MgBi2TiS6 (space group R3), Zn_Bi (site 2 of 2), substituted fraction x = 1/6 by MACE-MPA-0 (machine-learned potential) -> energy of substitution 0.31 eV
rock-salt SnAs (space group Fm-3m), Ge substituting for As, 1 in 16 by r2SCAN (remark: doubtful: it includes the strain energy of another functional's geometry) -> energy of substitution 0.65 eV
C3Si (space group P3m1), In_Si, substituted fraction x = 1/9 by LAK (remark: doubtful: it includes the strain energy of another functional's geometry) -> energy of substitution 6.47 eV
TiTaSi2 (space group P-6m2), Hf_Ta, substituted fraction x = 1/9 by PET-OMAD-S (machine-learned potential) -> energy of substitution -0.06 eV
BiSbSe2Te (space group R3m), As_Te, substituted fraction x = 1/7 by PET-OMat-S+D3(BJ) (machine-learned potential) -> energy of substitution 0.54 eV
MgAgSb (space group I-4m2), Te_Sb, 1-in-8 doping, with +1.2% equibiaxial strain parallel to (001) by r2SCAN+rVV10 (remark: doubtful: it includes the strain energy of another functional's geometry) -> energy of substitution 0.18 eV
SnSi4C5 (space group I-4m2), N_C (site 3 of 3), substituted fraction x = 1/25 by r2SCAN (remark: doubtful) -> energy of substitution -0.33 eV
AlBN2 (space group P-4m2), Si_Al, substituted fraction x = 1/8 by LDA (remark: doubtful: it includes the strain energy of another functional's geometry) -> energy of substitution 1.77 eV
Ge2CSi7 (space group P1), Al_Ge (site 2 of 2), substituted fraction x = 1/8 by PET-OMat-S (machine-learned potential) -> energy of substitution 0.66 eV
Sc6FeSb2 (space group P-62m), Pb_Sb, substituted fraction x = 1/6 by PET-OMAD-S (machine-learned potential) -> energy of substitution 1.18 eV
Al3GaO6 (space group R3), Sn_Al (site 2 of 3), substituted fraction x = 1/12 by PBE -> energy of substitution 6.57 eV
Sn2Si3GeN8 (space group Pm), Sb substituting for Sn (site 1 of 2), 1 in 4 by r2SCAN -> energy of substitution 1.74 eV
wurtzite GaN (space group P63mc), B_Ga, substituted fraction x = 1/18 by PET-OMAD-S (machine-learned potential) -> energy of substitution 0.17 eV
Si9Ge3N16 (space group P1), O_N (site 3 of 16), substituted fraction x = 1/16 by MACE-MPA-0 (machine-learned potential) -> energy of substitution -1.52 eV
InGaAl2O6 (space group Cm), Pb_In, substituted fraction x = 1/4 by PBEsol+D3(BJ) (remark: doubtful: it includes the strain energy of another functional's geometry) -> energy of substitution 2.96 eV
Si2GeSn (space group P3m1), P_Ge, substituted fraction x = 1/9 by PBE (remark: doubtful: it includes the strain energy of another functional's geometry) -> energy of substitution -0.07 eV
ZrSnS3Se (space group P3m1), N_Se, substituted fraction x = 1/4 by MACE-MPA-0+D3(BJ) (machine-learned potential) -> energy of substitution 2.40 eV
PbF2 (space group Fm-3m), Na substituting for Pb, 1 in 8 by PBE -> energy of substitution 0.98 eV
TaSnSe4 (space group P-3m1), In substituting for Ta, 1 in 4 by PBE+D3(BJ) -> energy of substitution 1.01 eV
Co4NiSi10 (space group P-1), Ir substituting for Co (site 2 of 2), 1 in 8 by PBEsol (remark: doubtful: it includes the strain energy of another functional's geometry) -> energy of substitution 0.28 eV
rutile-type RuO2, N_O, substituted fraction x = 1/16 by SevenNet-l3i5 (machine-learned potential) -> energy of substitution 2.77 eV
NbW2C2N (space group P3m1), S_N, substituted fraction x = 1/4 by LDA -> energy of substitution 2.21 eV
In2NAs (space group R3m), C substituting for N, under -2% of biaxial strain in the (0001) plane (on the ordered crystal's own axes), 1 in 7 by PBE -> energy of substitution 1.18 eV
half-Heusler TiPtSn (space group F-43m), vanadium substitutional on Ti, substituted fraction x = 1/8 by PBE (remark: doubtful: it includes the strain energy of another functional's geometry) -> energy of substitution 1.70 eV
Bi3SbSeTe5 (space group P1), Pb_Bi (next to 1 Se and 5 Te), substituted fraction x = 1/9 by r2SCAN+rVV10 (remark: doubtful: it includes the strain energy of another functional's geometry) -> energy of substitution 0.08 eV
PtBiTe (space group P213), Br substituting for Te, 1 in 8 by SCAN (remark: doubtful: it includes the strain energy of another functional's geometry) -> energy of substitution 0.59 eV
AlB2-type TiB2, W_Ti, substituted fraction x = 1/8 by PBE (remark: doubtful: it includes the strain energy of another functional's geometry) -> energy of substitution 2.16 eV
LiLaSb2 (space group P4/nmm), Y_La, substituted fraction x = 1/8 by PET-MAD-S 1.6 (machine-learned potential) -> energy of substitution 0.50 eV
ScTaN2 (space group P63/mmc), P_N, substituted fraction x = 1/16 by r2SCAN -> energy of substitution 4.02 eV
Sc3InN4 (space group P4/mmm), O_N (next to 1 In and 5 Sc), substituted fraction x = 1/16 by optB86b-vdW (remark: doubtful: it includes the strain energy of another functional's geometry) -> energy of substitution -2.83 eV
InGaAl2N4 (space group Cm), Mg_Al (site 2 of 4), substituted fraction x = 1/8 by PBEsol -> energy of substitution 2.89 eV
Mo2SSe3 (space group P3m1), Bi_Mo (next to 6 Se), substituted fraction x = 1/8 by LDA (remark: doubtful: it includes the strain energy of another functional's geometry) -> energy of substitution 5.59 eV